reaction TiF4* → TiF3* + F* on Al-terminated γ-TiAl(110) precovered with 3.7 CH3CH(CH2)CH3 per nm², slab area 1.37 × 10⁻¹⁴ cm² per cell by r2SCAN+rVV10//rev-vdW-DF2 (remark: the same calculation in rev-vdW-DF2 missed its lab check on clean surfaces' barriers; the surface itself rearranges; may include a further rebuilding of the surface; any barrier to entering the layer is left out; the slab's lower magnetic state isn't used) => Ea,app (from the gas-phase reactant) -1.39 eV
gaseous GaMe2(tBu), name: (tert-butyl)dimethylgallium by G0W0@ωB97X-D3(BJ)//ωB97X-D3(BJ) (remark: not checked against measurements) => binding energy of occupied level 14 counted down from the HOMO, degenerate levels counted once 25.3 eV
bare WC(0001), ending in W, ordered monolayer of the carboxylic acid C5H10O2 (R-COOH → RCOO* + ½ H2, R = butyl), molecular coverage 3.9 nm⁻², 2 per periodic cell by BEEF-vdW on rev-vdW-DF2 geometries (remark: not checked against measurements; a carboxylate has bent over, and binds through its carbon too) => ΔE_rxn per molecule (vs uncoated surface + gas, negative if favourable) -1.68 eV
bare (-111) surface of monoclinic ZrO2, surface O atom (bonded to 2 Zr, and to Zr of the adsorbate; 0.1 Å above the adsorbate-free surface's top heavy atom) beside intact adsorbed Zr(NEtMe)4, surface coverage 0.75 nm⁻² by PBEsol ΔSCF on r2SCAN+rVV10 geometries (remark: its lab check passed, but had no case like this) => O 1s core-level binding energy (CLBE, from the surface's pre-adsorption vacuum level, aligned to one measured peak) 534.75 eV, oxygen 1s core-electron binding energy shift (ΔCEBE) from the same level in the substrate -0.59 eV
wurtzite zinc(II) oxide, oxygen vacancy neighboring a substitutional sulfur impurity at the oxygen site (VO–SO), minimum-energy geometry along the jump path by HSE06 hybrid DFT (remark: a rival form or path lies close; not checked against measurements) => lowest eigenvalue of the elastic dipole tensor in charge state +2, with the Fermi level at the VBM (positive for lattice expansion) 19.1 eV, middle principal elastic dipole moment at charge +2, Fermi level at VBM (sign convention: positive expands the crystal) 25.0 eV, largest principal elastic dipole component, q = +2, Fermi level referenced to and set at the VBM (positive sign for lattice dilation) 26.5 eV
low-cristobalite SiO2(101) with 4.9 single silanol groups per square nanometre, reaction O-Co(C5H5)* + HCOOH → O-Co(O2CH)* + CpH (co-reactant's ligand exchange; following O-H* + CoCp2 → O-Co(C5H5)* + CpH; the grafted Co is bonded to one O and one OH of the surface), slab model with a 1.63 nm² lateral cell by rev-vdW-DF2//r2SCAN+rVV10 (remark: r2SCAN+rVV10 missed its lab check on barriers; a lower path may exist; a spin crossing wasn't calculated; the reference surface isn't in its lowest form) => reverse barrier height with respect to the products in their adsorbed state 0.19 eV
Si(001) with an overlayer of Si4O5N2, N atom (bonded to 3 Si at 1.74 to 1.85 Å; 3.0 Å from the defect's centre; 2.0 Å into the amorphous Si4O5N2 from the interface) at an N vacancy (charge +1; 1.6 Å into the amorphous Si4O5N2 from the interface) in a stack by PBEsol ΔSCF on HSE06 geometries (remark: atoms' shifts narrowly missed their lab check; one small model of the interface) => N 1s BE shift (reference: mean peak position inside the amorphous Si4O5N2, defect absent) 0.14 eV, initial-state contribution to the N 1s core-level shift relative to the mean line position inside defect-free amorphous Si4O5N2 0.83 eV, N 1s final-state shift, referenced to the mean peak position in the interior of the pristine amorphous Si4O5N2 -0.69 eV
amorphous indium gallium zinc oxide with an atomic ratio of In:Ga:Zn = 2:1:2, nearest metal to an H on metal at an O vacancy holding one H (charge +1) by LAK on r2SCAN geometries (remark: such values missed their lab check, which had only other elements; a learned potential made the glass; some sites include a lasting rearrangement of the glass) => mean absolute nuclear quadrupole coupling constant C_Q of indium-115 across 4 sites where that atom is indium 317 MHz, min abs(C_Q) for ¹¹⁵In over 4 sites where that atom is In 221 MHz, ¹¹⁵In quadrupole coupling e²qQ/h (C_Q), largest magnitude among 4 sites occupied by In 422 MHz, 1σ spread in the magnitude of C_Q(¹¹⁵In) across 4 In sites 101 MHz
ZnO (P63mc) with Ge on 2.08% of the Zn sites (8.8×10²⁰ cm⁻³), periodic array of neutral dopants, at the undoped r2SCAN lattice, a competing form, site symmetry m by r2SCAN meta-GGA (remark: not checked against measurements) => energy referenced to the most stable defect geometry with local symmetry 3m 0.44 eV, ⟨dNN⟩ around Ge 2.099 Å, shortest Ge nearest-neighbor distance 1.934 Å, longest Ge nearest-neighbor bond length 2.579 Å, displacement of the Ge atom from its ideal lattice site 0.13 Å
α-AlF3(11-20), reaction AlI* + F* + SiI4(g) → AlI2* + SiFI3(g) at a top Al atom (originally bonded to 5 F), periodic surface cell, 1.39 nm² in area by rev-vdW-DF2//r2SCAN+rVV10 (remark: not checked against measurements; a state may be metastable) => ligand uptake energy (negative = exothermic) 0.45 eV
bare (10-10) face of AlN, Cl atom (bonded to Ta) of intact adsorbed TaCl5, surface coverage 1.08 nm⁻² by PBEsol ΔSCF on r2SCAN+rVV10 geometries (remark: its lab check passed, but had no case like this; partly dissociated, with a bond stretched by over 18%; at best metastable, as a reacted form is lower) => Cl 2p3/2 core-level binding energy (CLBE, from the surface's pre-adsorption vacuum level, aligned to one measured peak) 203.30 eV
Nb substituting for one Mo atom at a depth of 1.1 Å in Si-terminated tetragonal MoSi2(112) by RPBE on rescaled rev-vdW-DF2 geometries (remark: the same calculation in rev-vdW-DF2 missed its lab check on pure metals) => substitution energy of Nb for Mo relative to bulk Nb and bulk Mo 0.03 eV, impurity segregation energy, E(this site) − E(same site type 5.0 Å deep) -0.24 eV
amorphous indium gallium zinc oxide with an atomic ratio of In:Ga:Zn = 4:1:1, In atom (bonded to 5 O; 3.11 Å from the defect) at an O vacancy (charge 0; the missing O was bonded to 3 In; nearest metals In at 1.7 Å, In at 2.1 Å, In at 2.5 Å, In at 3.1 Å and In at 3.1 Å) by HSE06 on r2SCAN geometries (remark: such values missed their lab check, which had only other elements; a learned potential made the glass; it may ionize in a larger cell) => C_Q(¹¹⁵In) 314 MHz
decomposition of chemisorbed or physisorbed SiH3I to surface-bound SiH2I and H on Co/Si-terminated CoSi2(110) by optB88-vdW//rev-vdW-DF2 (remark: the same calculation in rev-vdW-DF2 missed its lab check; it probably has a faster way to split) => ETS − EIS, with the adsorbed reactant as initial state 0.12 eV, Ea,app (from the gas-phase reactant) -1.24 eV
diamond (carbon), substitutional osmium dopant (OsC), charge -1, spin 1/2, about C3v symmetry, nucleus: C with 4 C at 1.50 to 1.56 Å and 1 Os at 2.49 Å, 2.49 Å from the atom with the most spin, mean of 3 alike by DD-PBE0 on HSE06 geometries => ¹³C isotropic hyperfine parameter a_iso -9.60 MHz, dipolar ¹³C hyperfine coupling constant T (A∥ = a_iso + 2T) -0.75 MHz, atomic spin population (Voronoi partitioning) 0.012 electrons
reaction Mo(PhMe)2* → Mo(cyclo[C(CH2)CHCHCHCHCH])(PhMe)* + H* on Mo(110) precovered with 9.1 O per nm², slab area 1.75 × 10⁻¹⁴ cm² per cell by rev-vdW-DF2 (remark: this method puts whole depositions too far uphill; includes a transfer of charge that depends on the cell, and is probably overstated) => ΔE_rxn (species adsorbed separately) -1.52 eV
ScAl7N8 in Cm, no. 8, substitutional silver impurity at the aluminum site (AgAl), atomically ordered alloy, substitution at the 2a Wyckoff site, 4 neighbouring N atoms, average site–N distance 1.91 Å by r2SCAN with HSE06 band edges => lower end of the stable charge-state range -2 e
the reaction HCl* → Cl* + H* on Al/Cu-terminated η2-CuAl(001) (axes b < c < a) by r2SCAN+rVV10//rev-vdW-DF2 (remark: not checked against measurements) => ΔE_rxn (species adsorbed separately) -1.69 eV
a-InGaO (In:Ga = 1:5), In atom (bonded to 6 O; 3.29 Å from the defect) at interstitial H (charge +1; as a hydroxyl; nearest metals Ga at 2.3 Å, Ga at 2.5 Å, Ga at 2.6 Å, Ga at 2.7 Å and Ga at 2.9 Å) by LAK on r2SCAN geometries (remark: such values missed their lab check, which had only other elements; a learned potential made the glass) => C_Q(¹¹⁵In) 215 MHz
the gas-phase dissociative ionization e⁻ + ZrCl3(hmds) → ZrCl3⁺ + hmds + 2 e⁻, hmds: bis(trimethylsilyl)amido by PBE0-D3(BJ)//ωB97X-D3(BJ) (remark: not checked against measurements) => thermochemical reaction threshold ΔE(0 K) 12.39 eV
V_Si near the SiO2/Si(111) interface, Si side of interface 2, 4.7 Å in, site bound to 4 Si by TASK (remark: one site in one model; shallow levels aren't counted) => stable charge state at the Si VBM 0.00 e, thermodynamically stable charge state for EF at the Si CBM -1 e
Mo diffusion along the coincidence interface of Ru(0001) with Si-terminated 3C-SiC(111), domain-matched at 4:3 surface unit cells, 30° twist, SiC carrying strains of 1.4% and 1.4% by DFT (PBEsol) (remark: the same calculation in r2SCAN missed its lab check; an idealized interface) => Em of the substitutional Mo–Ru vacancy pair along [2-1-10] 2.41 eV, Em of the substitutional Mo–Ru vacancy pair along [01-10] 2.41 eV
a-InGaO (In:Ga = 3:1), In atom (bonded to 6 O; 3.28 Å from the defect) at interstitial H (charge -1; as a hydroxyl; nearest metals Ga at 2.3 Å, Ga at 2.4 Å, In at 2.8 Å, In at 3.0 Å and In at 3.1 Å) by LAK on r2SCAN geometries (remark: such values missed their lab check, which had only other elements; a learned potential made the glass; it may ionize in a larger cell; metals trap two of the electrons, and in HSE06 such forms are almost never as stable as charge +1) => C_Q(¹¹⁵In) -218 MHz
hydroxylated hexagonal La2O3(0001) (10.0 OH nm⁻²), reaction O-H* + TaCl5 → O-TaCl4* + HCl (first ligand exchange), slab model with a 1.20 nm² lateral cell by r2SCAN+rVV10 => Ta–O distance for the bond formed in the reaction, in the product 1.74 Å
dissociation of adsorbed SiF4 into SiF3* and F* on the Ru/Si-terminated (110) surface of CsCl-type RuSi at an extra Si precoverage of 14.4 nm⁻², slab area 0.97 × 10⁻¹⁴ cm² per cell by harmonic transition-state theory on optB88-vdW//rev-vdW-DF2 (remark: the same calculation in rev-vdW-DF2 missed its lab check on clean surfaces' barriers) => base-10 logarithm of the forward reaction rate constant in s⁻¹ at 200 °C 1.6, base-10 logarithm of the forward reaction rate constant in s⁻¹ at 300 °C 3.3, base-10 logarithm of the forward reaction rate constant in s⁻¹ at 400 °C 4.5, log10 of the reaction probability per gas-surface collision at 300 °C -9.1
a-InZnO (In:Zn = 5:1), H atom (neighbours Zn at 1.67 Å (which has 3 O), In at 2.18 Å (4 O); nearest O at 2.84 and 2.90 Å) at an O vacancy holding two H (charge +2; as one H on metal and a hydroxyl; the missing O was bonded to 2 In and 1 Zn; nearest metals Zn at 1.8 Å, In at 2.2 Å, In at 2.5 Å, In at 3.4 Å and In at 3.4 Å) by LAK on r2SCAN geometries (remark: such values missed their lab check, which had only other elements; a learned potential made the glass) => ²H quadrupolar coupling constant (C_Q) 0.042 MHz, asymmetry ηQ of the quadrupole coupling tensor 0.58
(0001)-oriented wurtzite Al0.67Sc0.33N between shorted (111)-oriented platinum electrodes, thickness 8 cation planes, zigzag-ordered alloy, fcc Pt electrode strained to the film, abrupt single-domain model, top-interface electrode layer adjacent to the film made entirely of Nb, polarization oriented away from the top interface by PBEsol on r2SCAN+rVV10 geometries (remark: not checked against measurements; an electrode reconstructed) => ΔΦBn at the top interface vs. the unmodified interface -0.93 eV
GaAlSb2 in P-4m2, no. 115, interstitial nitrogen (N_{i}), atomically ordered alloy by DD-RSH-CAM (remark: a lower state may be missing; a charge may not be stable; this method missed its lab check) => upper limit of the stable charge-state range 1 e
a Ga vacancy near the interface of Al2O3 on As-terminated In0.5Ga0.5As(001), 2.4 Å into the In0.5Ga0.5As from interface 1, the upper As-terminated (001) face of In0.5Ga0.5As against Al2O3, at a site bonded to 4 As by HSE06 hybrid DFT (remark: one site in one model; one charge is only metastable; includes a wider rearrangement of the stack; the carrier is trapped on other atoms nearby; not converged with the cell's size; this method missed its lab check; includes rebonding) => vertical charge transition level above the In0.5Ga0.5As VBM (charge -2 → -1) 0.43 eV, lattice relaxation energy following the vertical -2 → -1 transition 0.52 eV, mass-weighted displacement ΔQ between charge states -1 and -2 7.3 amu^½ Å
amorphous InGaZnO4, O vacancy holding one H (charge 0; as H on metal; the missing O was bonded to 3 In and 1 Zn; nearest metals Zn at 1.8 Å, In at 1.9 Å, In at 2.3 Å, In at 2.3 Å and Ga at 3.5 Å) by LAK on r2SCAN geometries (remark: not checked against measurements; a learned potential made the glass; it may ionize in a larger cell; this form is never the stable one in HSE06) => standard deviation σ of the entire In, Ga and H hyperfine pattern in ESR 425.8 mT, standard deviation of the complete electron paramagnetic resonance line shape from hyperfine coupling to all indium, gallium and hydrogen nuclei but the single largest contributor 41.1 mT, spin participation number divided by the number of atoms in the cell (N ≈ 170) 0.044
single F atom inserted into amorphous W2C, in one cell, at the most stable site, with nearby atoms W 2.21, W 2.25, W 2.39, C 2.50, W 2.62, W 2.79 Å away, without zero-point energy by RPBE on rescaled r2SCAN geometries (remark: not checked against measurements; a most stable site has a host atom moved to another place, and a lower one may have been missed; a learned potential made the glass) => E_sol (most stable site, per atom, vs. F2 gas) -1.15 eV
the gas-phase protolysis AlH(CH3)2 + HBr → AlH(CH3)Br + CH4 by transition-state theory with Eckart tunneling on PBE0-D3(BJ)//ωB97X-D3(BJ) (remark: the same calculation in ωB97M-V missed its lab check on rates) => log10 k_HPL at 100 °C (k in cm³/molecule/s) -11.6, log10 k_HPL at 200 °C (k in cm³/molecule/s) -11.9, log10 k_HPL at 300 °C (k in cm³/molecule/s) -12.0, log10 k_HPL at 400 °C (k in cm³/molecule/s) -12.1